First-principles data

1. P63mc 4H-SiC with 2.78% V occupancy of the C sublattice (1.3×10²¹ cm⁻³), q = 0 dopants repeated periodically, hexagonal site bonded to 4 Si, r2SCAN lattice constants of the undoped host, Cₛ site symmetry, spin-orbit omitted: r2SCAN meta-GGA (remark: not checked against measurements; another form is close in energy, and other methods may prefer it) centroid of the majority-spin V d resonance in the conduction band, measured from the valence band maximum 3.48 eV, E_min(V d, majority spin, CB) − E_VBM 3.08 eV, E_top − E_VBM of the majority-spin V d resonance in the conduction band 4.23 eV, filling of the majority-spin vanadium d level in the conduction band 0.0 %, localisation on the V atom of the majority-spin V d band in the conduction band 47 %